compound & symmetry & theory & result \\
\hline
rhombohedral RbAcSeS & R3m & r²SCAN+rVV10 & DOS-weighted average of E − E_VBM over occupied Se 4p states -0.71 eV; occupation n_3p per S atom 4.8; DOS-weighted average of E − E_VBM over occupied S 3p states -0.98 eV \\
monoclinic K2SrCeTe4 & P2/m & r²SCAN+rVV10 & DOS-weighted average of E − E_VBM over occupied Te 5s states -9.63 eV; occupation n_5p per Te atom 4.9; DOS-weighted average of E − E_VBM over occupied Te 5p states -1.18 eV \\
cubic KAg3ZrS4 & P-43m & r²SCAN+rVV10 & DOS-weighted average of E − E_VBM over occupied S 3p states -2.60 eV \\
rhombohedral KNa2TlCl6 & R3 & r²SCAN+rVV10 & DOS-weighted average of E − E_VBM over occupied Cl 3p states -0.81 eV \\